TASK gives the V_Ga-H complex near the interface of SiO2 on polar GaN faces (3.3 Å into the GaN from interface 1, the Ga face, (0001), of GaN against SiO2) (remark: one site in one model; the same calculation in HSE06 missed its lab check) a thermodynamic charge-state transition energy (0/-1) from the valence band top of GaN of 0.47 eV and a thermodynamic charge-state transition energy (-1/-2) from the valence band top of GaN of 0.78 eV.